DFT results

According to r2SCAN+rVV10, an m-ZrO2 (100) slab in vacuum (P21/c, 8 cation layers) (without adsorbed species) (remark: not checked against measurements) has a surface stress along the 5.23 Å cell edge (tensile positive) of 0.70 N/m, a surface stress perpendicular to the 5.23 Å cell edge (tensile positive) of -0.59 N/m and an absolute shear surface stress along the 5.23 Å lattice vector of 0.00 N/m.